Calculated properties

Q: What does DFT (r2SCAN) give for the recoil ejection of SiF3 from the surface of slab of Si(100)-(2×1) with each dimer atom capped by one H and HF subsequently added at an areal density of 2.5 nm⁻² (SiF<sub>3</sub> recoiling as a unit along the outward normal, bound to the surface by 1 Si–Si bond, its Si initially 0.93 Å below the uppermost atom, 1.18 nm² supercell at 0 K) (remark: Bader's method divides the host's own bonds unreliably)?
A: The q(Si) of the kicked atom (Bader partitioning, before recoil) is 2.13 e and the average net atomic charge (Bader) per Si atom bonded to it before the recoil is applied is 0.13 e.

Q: What does HSE06 ΔSCF on r2SCAN geometries give for an O atom (of a hydroxyl; neighbours In at 2.10 Å (which has 5 O), In at 2.15 Å (6 O); H at 0.979 Å; 0.98 Å from the defect) at interstitial H (charge -1; as a hydroxyl; nearest metals Ga at 2.5 Å, In at 2.6 Å, Ga at 2.7 Å, In at 2.7 Å and In at 3.5 Å) in amorphous In-Ga-O with In:Ga = 1:2 (remark: a learned potential made the glass; metals trap two of the electrons, and in HSE06 such forms are almost never as stable as charge +1; includes a lasting rearrangement of the glass; without the cell's charged background, about 0.2 eV higher per unit of positive charge)?
A: The O 1s core-level binding energy shift relative to the O average in the defect-free film is 0.36 eV.

Q: What does HSE06-D3(BJ)//r2SCAN+rVV10 give for the reaction N-H* + IiPr → N* and (IiPr·H)* (IiPr = 1,3-diisopropylimidazol-2-ylidene) on amorphous Si<sub>3</sub>N<sub>4</sub> surface with 4.3 NH<sub>2</sub> nm⁻² and 4.3 NH nm⁻² (surface cell area 2.33 nm²) (remark: r2SCAN+rVV10 missed its lab check on barriers; its edge-sharing tetrahedra may be unusually reactive; one patch of a glass that a learned potential made; the slab has a lower form)?
A: The reaction barrier from the adsorbed state is 0.53 eV and the ΔE<sub>TS</sub> (vs. separated reactants) is -0.68 eV.

Q: What does ωB97M-V//ωB97X-D3(BJ) give for the gas-phase dissociation tBuI⁺ → CH3CICH3⁺ + CH3 (parent molecule: tert-butyl iodide) (remark: not checked against measurements)?
A: The energy of dissociation at 0 K is 2.02 eV.